amorphous multicomponent oxide with In, Ga and Zn cations in a mole ratio of 1:4:1, O atom (bonded to 3 Ga; 3.35 Å from the defect) at interstitial H (charge -1; as H on metal; nearest metals Ga at 1.6 Å, Ga at 1.8 Å, Zn at 2.8 Å, Ga at 3.1 Å and In at 3.2 Å)
functional: LAK on r2SCAN geometries
remark: such values missed their lab check; a learned potential made the glass; usually not the lowest form at this charge
NQCC C_Q for ¹⁷O: 4.23 MHz

bare GaAs(110), surface As atom (bonded to 3 Ga, and to B of the adsorbate; 0.2 Å below the adsorbate-free surface's top heavy atom) beside intact adsorbed BF3, coverage 0.74 per nm²
functional: r2SCAN ΔSCF on r2SCAN+rVV10 geometries
remark: its lab check passed, but had no case like this
XPS chemical shift of As 3d5/2 from the substrate component: 0.13 eV
As 3d5/2 core-level shift excluding final-state screening, relative to the same line of the substrate: -0.07 eV
final-state contribution to the As 3d5/2 core-level shift relative to the substrate peak: 0.20 eV

a 3-atom Co cluster on α-cristobalite SiO2(101) with 4.9 Si-H per nm², lowest form found, unreacted with the surface
functional: PBEsol
remark: the same calculation in r2SCAN+rVV10 missed its lab check; rests on an intact structure that is metastable against reacting with the surface; the flat form may be barely stable, or a saddle; the heaped form may be barely stable, or a saddle
per-atom dissociation energy of the supported cluster into isolated adatoms: 2.48 eV
ΔE for detaching one adatom to infinite separation on the surface: 3.98 eV
energy per atom relative to the bulk metal: 2.92 eV
mean adsorption energy per atom relative to free atoms (positive = exothermic): 2.90 eV

H/Ge(100)-(2×1) at 1 ML coverage (one H on each dimerized Ge), gain peak (mostly the C-H stretch of CH3 bonded to N; the lower in wavenumber of 2 such) in the infrared difference spectrum (after less before, reacting groups only, field normal to the surface, 20 cm-1 line width) of the step Ge-H* + SiMe3(NMe2) → Ge-NMe2* + SiHMe3, supercell cross-section 1.3 nm²
functional: r2SCAN+rVV10
remark: not checked against measurements; the product may have lower forms
ΔIIR gained per cell (equal-height single line): 11 km/mol

dissociation of adsorbed AlCl3 into adsorbed AlCl2 and Cl on Ni(111)
functional: rev-vdW-DF2
remark: this method puts whole depositions too far uphill
ΔEr (each adsorbed species calculated separately): -0.24 eV

c-Si, Au-Na pair (Au_Si–Na_i), charge -1, spin 1/2, about C1 symmetry, nucleus: Si with 4 Si at 2.35 to 2.36 Å, 5.89 Å from the atom with the most spin
functional: PBEsol on HSE06 geometries
Voronoi spin population of the atom: 0.034 electrons

O interstitial near the amorphous HfO2/monolayer MoS2 interface, 0.4 Å into the monolayer MoS2 from interface 1, bonded to 3 Hf at charge +1, bonded to 3 Hf at charge -2
functional: HSE06+D3(BJ)
remark: one site in one model; includes a wider rearrangement of the stack; the defect moves or rebonds away from this site; not converged with the cell's size; its depth differs with its charge; this method missed its lab check
effective correlation energy U_eff at charge state 0: 3.56 eV
effective correlation energy U_eff at charge state -1: -2.29 eV

Pca2_1 Hf0.5Zr0.5O2(111) ferroelectric capacitor with Ir(111) electrodes under short-circuit boundary conditions, 6 cation planes thick, ordered alloy, fcc Ir strained to fit the film, abrupt single-domain model, polarization counted from cubic fluorite, with 1/2 H added for each outermost cation at its top interface, polarized away from the top interface, at the interface that the polarization points toward
functional: r2SCAN+rVV10
remark: not checked against measurements
2D density of Hf(film)···Ir(electrode) close contacts: 13.3 per nm²
shortest distance from a film hafnium atom to an electrode iridium atom: 2.96 Å
average Hf(film)–Ir(electrode) bond length: 3.28 Å

Co(iPr-amd)2 adsorbed on Co/Si-terminated CoSi(100) precovered with 3.8 I per nm², 1.56 nm² cell, iPr-amd: N,N'-diisopropylacetamidinate
functional: rev-vdW-DF2
remark: this method missed its lab check on clean surfaces; close to its periodic image, so may depend on the cell's size; the search may have missed a lower arrangement of the layer; the clean surface was searched harder than the layer; it binds differently on the clean surface
coverage-induced change in adsorption energy from the clean surface (positive if weaker): 2.32 eV

bare rutile TiO2(110), ordered monolayer of the phosphonic acid C7H9O3P (R-PO(OH)2 → RPO3H* + H*, R = benzyl, H* on a surface anion), 3.49 molecules/nm², 2 per cell
functional: rev-vdW-DF2
remark: this kind of calculation missed its lab check; sensitive to the slab's thickness; such tilts were far too large; protons moved, so the layer isn't quite the equation's product
average tail tilt angle from the surface normal: 48 degrees

ScF3(100) at its fivefold site, ligand transfer F* + SOCl2 → Cl* + SOFCl, which hands Cl to a top Sc atom (originally bonded to 5 F), 1.62 nm² cell
functional: r2SCAN+rVV10
r(Cl–Sc) for the newly formed bond, product: 2.66 Å

AlH3(N(CH3)3) adsorbed on Mo(110) precovered with 8.0 Cl per nm², cell cross-section 1.12 nm^2
functional: rev-vdW-DF2
remark: this method missed its lab check on clean surfaces; the layer rearranges into a higher form than its reference, and a lower one may exist; it may split as it lands; an adsorbed state may be short-lived
coverage-induced change in adsorption energy from the clean surface (positive if weaker): 1.76 eV

amorphous HfO2 with 6.7 OH per nm², band of the O-H stretch of OH bonded to two Hf (the lower in wavenumber of 2 such; one mode per cell) at the reacting site before the step O-H* + O-HfCl3* → (O)2HfCl2* + HCl (earlier: HfCl4 binds at O-H and loses Cl as HCl), 1.2 nm² cell
functional: rev-vdW-DF2
remark: one small patch, and a learned potential made the glass
average length of the bonds undergoing the stretching vibration: 0.976 Å

HfZrO4 in Pc, La on Zr's site next to W on Hf's site, polar orthorhombic phase, Hf and Zr in alternate (001) planes, charge -1, spin 1, about C1 symmetry, nucleus: W with 7 O at 1.93 to 2.26 Å, part of the defect and with the most spin
functional: PBEsol on HSE06 geometries
Voronoi spin population of the atom: 1.351 electrons

gaseous Si(SiH3), name: (silyl)silicon
functional: G0W0@ωB97X-D3(BJ)//ωB97X-D3(BJ)
remark: not checked against measurements
negative of the energy of occupied level 1 relative to vacuum, counted from the highest, degenerate levels grouped: 8.0 eV
negative of the energy of occupied level 2 relative to vacuum, counted from the highest, degenerate levels grouped: 9.0 eV
negative of the energy of occupied level 3 relative to vacuum, counted from the highest, degenerate levels grouped: 9.4 eV
negative of the energy of occupied level 4 relative to vacuum, counted from the highest, degenerate levels grouped: 12.6 eV
negative of the energy of occupied level 5 relative to vacuum, counted from the highest, degenerate levels grouped: 14.3 eV
negative of the energy of occupied level 6 relative to vacuum, counted from the highest, degenerate levels grouped: 15.1 eV

a-In-Zn-O (cation ratio In:Zn = 1:5), In atom (bonded to 5 O; 3.51 Å from the defect) at an O vacancy (charge +2; the missing O was bonded to 2 In and 2 Zn; nearest metals In at 2.4 Å, In at 2.5 Å, Zn at 2.6 Å, Zn at 2.6 Å and Zn at 3.4 Å)
functional: r2SCAN
remark: such values missed their lab check, which had only other elements; a learned potential made the glass
QCC C_Q for In-115: 247 MHz
ηQ: 0.65